Simulation summary

We ran DFT-PBE on CuH₂ [P4₂/mnm] and found that its density of states within about 0.2 eV of the Fermi level is 0.116 states/eV per atom.